Calculated properties

r2SCAN, quasi-harmonic to first order gives lanthanum tantalate (Cmc21) a thermal expansion along c at 300 K by r2SCAN of 1.8 10⁻⁶/K. As measured, LaTaO4 (layered perovskite) has a linear thermal expansion coefficient of 5.33 10⁻⁶/K (dilatometry).
r2SCAN, quasi-harmonic to first order predicts that Nd3Ba3NaSi6O20 (Ama2) has a thermal expansion along c at 300 K by r2SCAN of 12.1 10⁻⁶/K.